Task: estimate the rev-vdW-DF2 result for I in place of one Pt atom 4.0 Å below the Si-terminated PtSi(011) surface (axes b < a < c) (remark: a whole plane shifted sideways, so it may depend on the slab's size; metastable, as a structure with a displaced host atom lies over 1 eV lower).
Answer: height of I above the clean surface's top atoms -4.01 Å, displacement of I from the lattice site 0.59 Å, distance from I to the nearest Si 2.57 Å, distance from I to the nearest Pt 2.71 Å, Bader charge of I -0.15 e and largest displacement of a host atom 0.99 Å

Q: What does HISS give for a vacant N site in GaN (net spin 0 μB at charge +1 and 1 μB at charge 0) (remark: such values missed their lab check)?
A: The relaxation energy (charge +1, from the geometry of charge 0) is 0.89 eV, the Huang Rhys factor (charge +1, from the geometry of charge 0) is 30, the effective phonon energy (charge +1, along the +1/0 configuration coordinate) is 26 meV, the effective phonon energy (charge 0, along the +1/0 configuration coordinate) is 26 meV and the emission width at 0 K (hole capture at charge 0) is 0.43 eV.

Q: What does r2SCAN on r2SCAN+rVV10 geometries give for a C atom (bonded to 2 H, C and Zn; one of 2 alike) of gaseous diethylzinc (ZnEt2) (isolated molecule)?
A: The Bader charge of C (ground state) is -0.32 e and the Bader charge of C (with the core hole, counting its charge) is -1.14 e.

Q: What does r2SCAN+rVV10 give for the reaction Si-H + HCl → Si-Cl + H2 of one molecule with one Si-H bond in hydrogenated amorphous silicon carbide (SiC:H) with 42% H (modelled as Si40C44H60) (mean over 3 typical bonds) (remark: this method missed its lab check on reaction energies; the glass is a bond-switching model)?
A: The reaction energy (from the free gas and the empty glass, with the by-product removed to the gas, negative if favourable) is -0.31 eV.

Q: What does r2SCAN+rVV10 give for rock-salt MgO with 8 Be for Mg in 16 formula units (one quasi-random cell, stress-free, space group P1) (remark: not checked against measurements; the rock-salt cell is probably only metastable)?
A: The effective coordination number of Mg is 5.4, the largest displacement of Mg from its ideal site is 0.48 Å and the largest displacement of O from its ideal site is 0.64 Å.

Task: estimate the r2SCAN+rVV10 result for the reaction GeH4(g) → GeH3* + H* (dissociative adsorption) at the two atoms of one dimer (bare Si and bare Si) on clean Si(001)-2×1, with one C atom in the nearest like top site that isn't bonded to the site (2.36 nm² cell).
Answer: Ge-Si distance at the transition state (a bond that the reaction forms) 2.99 Å, H-Si distance at the transition state (a bond that the reaction forms) 1.59 Å, Ge-H distance at the transition state (a bond that the reaction breaks) 1.82 Å and lower bound on the transition state's imaginary frequency 220 cm-1

Task: estimate the B3LYP-D4/C-PCM result for the fourth transition state in the aqueous cleavage of the Sn-O bond of Sn(OH)3-OGa(OH)2(H2O) (a cluster model of an oxide of In, Ga, Zn or Sn, such as IGZO or ITO) by H2O2 (keeping its O-O bond) (3 further explicit waters, etchant at 1 mol/L, a path on which the metal first binds the new group; at this point: Sn-O breaks).
Answer: Sn-O distance (bond to the leaving group) 3.321 Å and magnitude of the imaginary frequency 73 cm-1

Q: What does rev-vdW-DF2//r2SCAN+rVV10 give for the etch step (*O)2SiF2 + H(g) → (*O)SiF2• + *OH (H• breaking the Si-O back bond, from the O side; once the site has reacted with 1 HF) on OH-terminated amorphous SiO2 (4.1 OH nm⁻²) (at a site with one Si that starts bonded to F at 1.57, F at 1.58, O at 1.60 and O at 1.61 Å, whose 1.61 Å bond breaks, 1.45 nm² cell) (remark: not checked against measurements; one patch of a glass that a learned potential made; one site of one small amorphous model; the surface is metastable, as it has a lower form)?
A: The adsorption energy before reaction (negative if bound) is -0.04 eV and the reaction energy (from the separated reactants to the product) is 0.11 eV.

Task: estimate the scalar-relativistic Hartree-Fock result for an isolated pair of neutral Be and Tc atoms (lowest electronic state found, relative to the separate atoms) (remark: not checked against measurements).
Answer: interaction energy (0.1 Å apart) 11644.2 eV, interaction energy (0.125 Å apart) 8015.2 eV, interaction energy (0.15 Å apart) 5795.0 eV, interaction energy (0.2 Å apart) 3394.8 eV, interaction energy (0.25 Å apart) 2208.9 eV and interaction energy (0.3 Å apart) 1499.1 eV

Q: What does ωB97M-V//ωB97X-D3(BJ) give for the gas-phase dissociative ionization e⁻ + LaCl2(SMe) → LaCl2 + SMe⁺ + 2 e⁻ (remark: not checked against measurements)?
A: The thermochemical threshold energy at 0 K is 12.99 eV.

Q: What does ωB97M-V//r2SCAN+rVV10 give for CF2 on an isolated monolayer of WS2 (coverage 0.72 per nm², intact) (remark: not checked against measurements)?
A: The adsorption energy (negative if bound) is -0.16 eV.

Task: estimate the DFT (PBEsol) result for orthorhombic Pd4La3Ge4 in Immm (r2SCAN structure, axes a < b < c).
Answer: ballistic conductance per area (across the (111) plane) 0.487 ×10¹⁵ S/m²

Task: estimate the RPBE at r2SCAN's lattice result for a defect pair of an In substitutional on Sn and the H interstitial in rutile SnO2 (charge 0, C1 symmetry, local vibrational mode: the 2nd highest of 3, a bend or wag of H across its bond to O).
Answer: harmonic wavenumber 1183 cm-1

Task: estimate the rev-vdW-DF2//r2SCAN+rVV10 result for GaCl3 on wurtzite ZnO(0001) hydroxylated with 5.6 bridging OH per square nanometre (coverage 0.92 per nm², intact) (remark: not checked against measurements; partly dissociated, with a bond stretched by over 18%; the slab has an unscreened polarization field; counts from the monomer, though the vapour can be largely dimers; at best metastable, as a reacted form is lower in r2SCAN+rVV10; a bond of the surface opens).
Answer: adsorption energy (negative if bound) -2.72 eV

Q: What does r2SCAN+rVV10 give for the reaction Ga-O + H2O → Ga-OH + H-O of one molecule with one Ga-O bond in amorphous Ga2O3 (at one 1.79 Å bond picked for a low product, with the attacked Ga bonded to 4 O, and the leaving O to 2 Ga at an angle of 103° to the bond) (remark: barely checked against measurements; a learned potential made the glass; other bonds change too; probably about 0.2 eV too low, to judge by coupled cluster on molecules; the search is unsure in glasses with a metal; the attacked bond doesn't fully break)?
A: The transition-state energy (relative to the free gas and the empty glass) is -0.40 eV.

Q: What does ωB97M-V//ωB97X-D3(BJ) give for gaseous CoBr(CO) (name: bromo(carbonyl)cobalt)?
A: The ground-state spin multiplicity is 3.

Task: estimate the DFT (PBEsol) result for the band of the Si-O stretch of OH bonded to Si (mixed with the bend of OH bonded to Si; the lower in wavenumber of 2 such; one mode per cell) at the reacting site after the step H2O(g) → OH* + H* (at the two atoms of one dimer (bare Si and bare Si)) on pristine Si(001)(2×1) (2.4 nm² cell) (remark: the product may have lower forms).
Answer: mean length of the stretching bonds 1.667 Å

Task: estimate the r2SCAN ΔSCF result for amorphous InGaZnO_x (In/Ga/Zn molar ratio 2/1/1) (defect-free) (remark: such values missed their lab check; a learned potential made the glass).
Answer: change in the mean binding-energy difference O 1s less Ga 2p (relative to crystalline β-Ga2O3, mean over 7 quenched samples) -0.36 eV, change in the mean binding-energy difference O 1s less Ga 2p (relative to crystalline β-Ga2O3, lowest of 7 quenched samples) -0.44 eV, change in the mean binding-energy difference O 1s less Ga 2p (relative to crystalline β-Ga2O3, highest of 7 quenched samples) -0.28 eV, scatter (1σ) of the change in the mean binding-energy difference O 1s less Ga 2p (over 7 quenched samples) 0.07 eV, change in the mean binding-energy difference O 1s less In 3d (relative to crystalline In2O3, mean over 7 quenched samples) 0.02 eV and change in the mean binding-energy difference O 1s less In 3d (relative to crystalline In2O3, lowest of 7 quenched samples) -0.01 eV

Q: What does r2SCAN with HSE06 band edges give for interstitial Si in anatase TiO2 in I41/amd (in the growth that favours it most, with chemical potentials relative to the elements of -1.08 eV for Si) (remark: a lower state may be missing; not checked against measurements)?
A: The formation energy with Fermi level at valence band top (charge +4) is -13.47 eV and the formation energy with Fermi level in mid gap is -6.20 eV.

Task: estimate the RPBE on rescaled r2SCAN geometries result for a freestanding 1.76-nm-thick (111)-oriented thin film of cubic Rh in Fm-3m (8 atomic layers, with 8 H atoms/nm² adsorbed in an ordered layer on the top face, 300 K, current along [10-1]) (remark: not checked against measurements; functionals differ widely on its moments; for the clean film: the relaxation wasn't fully converged).
Answer: ratio to the clean film's ballistic conductance (along the same crystal direction) 0.939

Q: What does transition-state theory on r2SCAN+rVV10 with rev-vdW-DF2's prefactor give for a single F atom adsorbed on the distorted bare (100) surface of cubic TaN (remark: this method missed its lab check on barriers; the program warned about an electronic state; the slab's magnetism may be an artefact; a soft, vacancy-free slab, unlike the real crystal)?
A: The rate per path of hopping in the second easiest direction (25 °C) is 3.3e-07 s⁻¹, the rate per path of hopping in the second easiest direction (100 °C) is 0.0023 s⁻¹, the rate per path of hopping in the second easiest direction (250 °C) is 54 s⁻¹ and the rate per path of hopping in the second easiest direction (400 °C) is 15000 s⁻¹.

Task: estimate the a collision-limit estimate on ωB97M(2)//PBE0-D3(BJ) with Lindemann falloff result for the gas-phase reaction Rh(cod)Cp → Rh(cod) + Cp (cod: 1,5-cyclooctadiene) (remark: not checked against measurements; far from the other functionals).
Answer: log10 of an upper bound on the rate constant in s⁻¹ (300 °C, in 100 Pa of N2) -19.2

Q: What does r2SCAN-D4//PBE0-D3(BJ) give for the gas-phase reaction Sn(OtBu)2 → Sn(OH)(OtBu) + Me2C=CH2 (remark: not checked against measurements)?
A: The activation enthalpy at 298 K (one step) is 217.0 kJ/mol.

Q: What does ωB97X-D3(BJ) give for gaseous Y(SH) (name: (sulfanyl)yttrium)?
A: The harmonic wavenumber (mode 1 of 3 in ascending order) is 347 cm-1, the harmonic wavenumber (mode 2 of 3 in ascending order) is 434 cm-1 and the harmonic wavenumber (mode 3 of 3 in ascending order) is 2681 cm-1.

As measured, Nb2O5 (phase not stated) has a formation enthalpy of -1945.4 kJ/mol.
Task: estimate the RPBE//rev-vdW-DF2 result for B-Nb2O5 in C2/c (remark: not checked against measurements; has imaginary modes).
Answer: formation energy -2.47 eV per atom

Task: estimate the a collision-limit estimate on ωB97M-V//PBE0-D3(BJ) result for the gas-phase reaction SiHMe(OEt)2 → SiHMe(OEt) + OEt (remark: not checked against measurements).
Answer: log10 of an upper bound on the high-pressure rate constant in s⁻¹ (200 °C) -34.6, log10 of an upper bound on the high-pressure rate constant in s⁻¹ (300 °C) -24.9 and log10 of an upper bound on the high-pressure rate constant in s⁻¹ (400 °C) -18.2

Q: What does PBEsol + Boltzmann transport with a constant mean free path give for hexagonal ReHfSi in P-62m (r2SCAN structure) (remark: not checked against measurements)?
A: The transverse orbital magnetoresistance Δρ/ρ (averaged over three axes, with field times mean free path at 100 T nm) is 1.3 %, the transverse orbital magnetoresistance Δρ/ρ (averaged over three axes, with field times mean free path at 1000 T nm) is 35 %, the longitudinal orbital magnetoresistance Δρ/ρ (averaged over three axes, with field times mean free path at 100 T nm) is 0.73 % and the longitudinal orbital magnetoresistance Δρ/ρ (averaged over three axes, with field times mean free path at 1000 T nm) is 12 %.

Q: What does transition-state theory on ωB97M-V//r2SCAN+rVV10 give for the reaction C2H3O2* + H2 → AcOH + H* at a full inhibitor layer of acetic acid (bound by AcOH + OH* → C2H3O2* + H2O; 6.7 per nm²) on amorphous HfO2 surface with an OH density of 6.7 nm⁻² (1.19 nm² cell, gas at 10 Pa) (remark: r2SCAN+rVV10 missed its lab check on layers' densities and losses; an approximate top, which may be no true saddle; an unconfirmed saddle; one patch of a glass that a learned potential made; the loss may only thin the layer; with estimated vibrations)?
A: The log10 of the net rate per site in s⁻¹, ignoring competing reactions (150 °C) is -23.6, the log10 of the net rate per site in s⁻¹, ignoring competing reactions (250 °C) is -17.7, the log10 of the net rate per site in s⁻¹, ignoring competing reactions (350 °C) is -13.9 and the log10 of the net rate per site in s⁻¹, ignoring competing reactions (450 °C) is -11.3.

Task: estimate the r2SCAN+rVV10 result for the 6-cation-layer free-standing (10-10) slab of hexagonal wurtzite AlN (P63mc) (2×1 cell, with 2 HF taken up on each face per 31 Å² cell) (remark: not checked against measurements; sensitive to the arrangement of H; the k-mesh can miss a band edge).
Answer: electron affinity (from the bulk band edge, mean of both faces) 3.55 eV

Q: What does hybrid DFT (HSE06) give for a Cu substitutional on Zr in monoclinic ZrO2 in P2_1/c (charge +2, spin 3/2, about C1 symmetry, nucleus: O with 3 Zr at 2.19 to 2.27 Å, 6.23 Å from the atom with the most spin) (remark: a lower, rearranged state exists; the ground state is unsure)?
A: The principal ¹⁷O hyperfine value (smallest in size) is 25.3 MHz, the principal ¹⁷O hyperfine value (middle in size) is 25.4 MHz, the principal ¹⁷O hyperfine value (largest in size) is -96.6 MHz and the core-polarization part of the isotropic ¹⁷O hyperfine coupling is 34.6 MHz.

Q: What does HSE06-D3(BJ)//r2SCAN+rVV10 give for the ligand transfer F* + BCl3 → Cl* + BFCl2, which hands Cl to a top Al atom (originally bonded to 5 F) on five-coordinate site of α-AlF3(01-12) (1.92 nm² cell) (remark: not checked against measurements; the ligand ends on another atom)?
A: The reaction energy (from the separated reactants to the separated products) is -0.29 eV and the desorption energy of the gaseous product is 0.18 eV.

Q: What does DFT (PBEsol) give for the band of the bend of OH bonded to two La (mixed with the bend of OH bonded to three La; the lower in wavenumber of 2 such; one mode per cell) on hydroxylated hexagonal La2O3(0001) surface with 10.0 OH/nm² (1.2 nm² cell) (remark: not checked against measurements; one of several forms of this termination; rough, from few k-points)?
A: The infrared intensity (per cell, summed over both in-plane directions) is 6.0 km/mol.